Simulation summary

bare Ta(110) surface, ordered monolayer of the amine C10H6F17N (R-NH2 → RNH2*, R = 1H,1H,2H,2H-perfluorodecyl) by BEEF-vdW on rev-vdW-DF2 geometries (remark: not checked against measurements; a small difference, which magnifies errors) → reaction energy per additional molecule as coverage goes from 2.61 to 3.26 nm⁻² (negative if favourable) -1.5 eV, reaction energy per additional molecule as coverage goes from 3.26 to 3.72 nm⁻² (negative if favourable) -1.6 eV